Simulation summary

compound & case & functional & remark & oxygen 1s core-level binding energy minus its mean value in the film without defects [eV] \\
\hline
low-density amorphous structure of InGaZnO4 at 5.24 grams per cubic centimetre & O atom (neighbours Ga at 1.80 Å (which has 4 O), Ga at 1.94 Å (5 O), Zn at 1.99 Å (3 O); 3.05 Å from the defect) at interstitial H (charge -1; as H on metal; nearest metals Zn at 1.7 Å, Zn at 1.8 Å, Zn at 3.5 Å, Ga at 3.6 Å and In at 3.7 Å) & r2SCAN ΔSCF & not checked against measurements; a learned potential made the glass; usually not the lowest form at this charge; includes a lasting rearrangement of the glass; without the cell's charged background, about 0.2 eV higher per unit of positive charge & -0.26 \\